Calculated properties

ScInAl2N4 (space group P4/mmm) / SCAN (remark: doubtful) / directional harmonic mean hole mass ⟨1/mh*⟩⁻¹ 0.482 m0
fcc Ir / SCAN / elastic constant C44 295.4 GPa [experimental value: C44 256 GPa (fcc, 298 K)]